We ran PBEsol against the same structure relaxed again on SnNiEr (No. 186) (compare: structure) and found that its ΔE (PBEsol) with respect to the trial's reported lower-lying structure is 53 meV/atom. When double perovskite tricalcium tungstate (compare: structure) is calculated with PBEsol against the same structure relaxed again, the ΔE (PBEsol) with respect to the trial's reported lower-lying structure is 14 meV/atom.